DFT results

## CaSn<sub>3</sub> (space group Pm-3m)
r²SCAN results
density: 6.18 g/cm³
energy above competing phases: 53 meV/atom
cohesive energy: 3.32 eV/atom
states at Fermi level: 0.24 per eV per atom
experiment: density 6.01 g/cm³ (273 K)

## LiMgGa (space group P4/nmm)
r²SCAN results
density: 3.05 g/cm³
energy above competing phases: 115 meV/atom
cohesive energy: 2.20 eV/atom
states at Fermi level: 0.37 per eV per atom

## Fe3NiPbSb12 (space group R-3), no spin
r²SCAN results
density: 8.18 g/cm³
cohesive energy: 3.03 eV/atom
states at Fermi level: 0.015 per eV per atom

## CuZnSe2 (space group P3m1)
r²SCAN results
density: 5.55 g/cm³
energy above competing phases: 38 meV/atom
cohesive energy: 3.09 eV/atom
states at Fermi level: 0.47 per eV per atom

## ordered ScGa<sub>0.4</sub>Al<sub>2.6</sub> (space group P4/m)
r²SCAN results
density: 3.50 g/cm³
energy above competing phases: -2 meV/atom
cohesive energy: 4.11 eV/atom
states at Fermi level: 0.29 per eV per atom

## Al<sub>2</sub>SiO<sub>5</sub> (space group Cmcm)
r²SCAN results
density: 3.66 g/cm³
energy above competing phases: 111 meV/atom
cohesive energy: 6.35 eV/atom
experiment: Al2SiO5 (β): density 3.25 g/cm³

## FePd<sub>15</sub>O<sub>16</sub> (space group Fmmm)
r²SCAN+U results
density: 7.92 g/cm³
energy above competing phases: 28 meV/atom
states at Fermi level: 0.17 per eV per atom

## Cu3Ti2Nb2O12 (space group Pn-3)
r²SCAN+U results
density: 5.35 g/cm³
energy above competing phases: 16 meV/atom

## GaSe (space group P-6m2)
optB86b-vdW results
density: 4.96 g/cm³
energy above competing phases: -69 meV/atom
experiment: GaSe (phase not stated): density 5.03 g/cm³ (298 K)

## KBa<sub>5</sub>Ru<sub>2</sub>H<sub>13</sub>O (space group P4/m)
r²SCAN results
density: 4.88 g/cm³
cohesive energy: 3.36 eV/atom

## HfNbBi<sub>2</sub> (space group P4mm)
r²SCAN+D4 results
density: 10.94 g/cm³
energy above competing phases: -12 meV/atom
states at Fermi level: 0.32 per eV per atom

## CaPb<sub>3</sub>Se<sub>3</sub>S (space group Pm-3m)
r²SCAN+rVV10 results
density: 7.00 g/cm³
energy above competing phases: 50 meV/atom
cohesive energy: 3.91 eV/atom

## Pd<sub>5</sub>CuHg<sub>3</sub> (space group C2/m)
r²SCAN results
density: 13.56 g/cm³
cohesive energy: 3.06 eV/atom
states at Fermi level: 0.267 per eV per atom

## Ni<sub>3</sub>In<sub>2</sub>Se (space group P-6m2)
r²SCAN+rVV10 results
density: 8.26 g/cm³
energy above competing phases: 115 meV/atom
cohesive energy: 3.96 eV/atom
states at Fermi level: 0.54 per eV per atom

## CuNiV<sub>2</sub>O<sub>7</sub> (space group P2<sub>1</sub>/c)
r²SCAN results
density: 4.45 g/cm³
energy above competing phases: 12 meV/atom
cohesive energy: 5.41 eV/atom

## BiPtSe (space group P213)
r²SCAN+rVV10 results
density: 11.83 g/cm³
energy above competing phases: -32 meV/atom
cohesive energy: 4.18 eV/atom
states at Fermi level: 0.46 per eV per atom

## lithium niobite (LiNbO<sub>2</sub>)
r²SCAN+rVV10 results
density: 5.80 g/cm³
cohesive energy: 6.18 eV/atom

## ErHPo (space group P-6m2)
r²SCAN results
density: 10.38 g/cm³
energy above competing phases: -8 meV/atom

## BaAgO2 (space group P4/mmm)
r²SCAN results
density: 6.87 g/cm³
energy above competing phases: -17 meV/atom
cohesive energy: 4.27 eV/atom
states at Fermi level: 0.15 per eV per atom

## Ta2IrC (space group R-3m)
r²SCAN results
density: 16.95 g/cm³
energy above competing phases: 132 meV/atom
cohesive energy: 8.25 eV/atom
states at Fermi level: 0.49 per eV per atom

## IrPt2 (space group P63/mmc)
r²SCAN results
density: 21.58 g/cm³
energy above competing phases: 93 meV/atom
cohesive energy: 6.07 eV/atom
states at Fermi level: 1.53 per eV per atom

## (SF3)(BF4) (space group R3)
optB86b-vdW results
density: 1.94 g/cm³

## Bi<sub>2</sub>GeSe<sub>4</sub> (space group Cm)
r²SCAN+D4 results
density: 6.97 g/cm³
energy above competing phases: 27 meV/atom

## Ti<sub>7</sub>NbN<sub>8</sub> (space group Fm-3m)
r²SCAN results
density: 5.81 g/cm³
energy above competing phases: 27 meV/atom
cohesive energy: 6.68 eV/atom
states at Fermi level: 0.40 per eV per atom

## Ni<sub>2</sub>(PO<sub>4</sub>)F (space group C2/c)
r²SCAN+U results
density: 4.45 g/cm³
energy above competing phases: 18 meV/atom

## Hf<sub>2</sub>N (dihafnium nitride) (space group Fd-3m)
r²SCAN results
density: 13.38 g/cm³
energy above competing phases: 112 meV/atom
cohesive energy: 7.09 eV/atom
states at Fermi level: 0.68 per eV per atom

## BaNi<sub>2</sub>P<sub>8</sub> (space group I4/mmm)
r²SCAN results
density: 3.92 g/cm³
energy above competing phases: 185 meV/atom
cohesive energy: 3.86 eV/atom
states at Fermi level: 0.42 per eV per atom

## LiIn2Bi (space group P4/mmm)
r²SCAN results
density: 7.35 g/cm³
cohesive energy: 2.34 eV/atom
states at Fermi level: 0.409 per eV per atom

## KCrF<sub>3</sub> (potassium chromium trifluoride) (space group Pnma)
r²SCAN results
density: 3.39 g/cm³
cohesive energy: 4.27 eV/atom

## LiCa<sub>4</sub>AlAs<sub>4</sub> (space group P2<sub>1</sub>)
r²SCAN results
density: 3.39 g/cm³
energy above competing phases: -1 meV/atom
cohesive energy: 3.76 eV/atom

## CdBi2O (space group P2/m)
r²SCAN results
density: 9.28 g/cm³
energy above competing phases: 79 meV/atom
cohesive energy: 2.67 eV/atom
states at Fermi level: 0.05 per eV per atom

## Ag<sub>2</sub>Nb<sub>3</sub>S<sub>5</sub>F (space group P6<sub>3</sub>cm)
r²SCAN+rVV10 results
density: 5.16 g/cm³
energy above competing phases: 99 meV/atom
cohesive energy: 5.08 eV/atom